DFT results

1. clean Si(001)-2×1, with its top layer of As, neutral Sb atom on Si's site, 2.36 nm² cell: r²SCAN+rVV10 mean length of the Sb atom's bonds to the host (in the second atomic layer) 2.69 Å, mean length of the Sb atom's bonds to the host (in the third atomic layer (between the dimer rows)) 2.61 Å, mean length of the Sb atom's bonds to the host (in the fourth atomic layer (between the dimer rows)) 2.59 Å, mean length of the Sb atom's bonds to the host (in the fourth atomic layer (under a dimer row)) 2.54 Å, mean length of the Sb atom's bonds to the host (in the sixth atomic layer) 2.56 Å, mean length of the Sb atom's bonds to the host (in the ninth atomic layer) 2.56 Å